{"formula": "ZrTiSe4", "sg": "I-4m2", "case": "+4.5% biaxial strain in the (001) plane, other dimensions held", "xc": "GFN1-xTB (tight binding)", "mean density of states in a window of roughly ±0.2 eV centred on E_F [states/eV per atom]": 0.569, "energy relative to the unstrained structure [meV per atom]": 49.61, "average in-plane stress (σ_xx + σ_yy)/2 (tensile > 0) [GPa]": 6.523}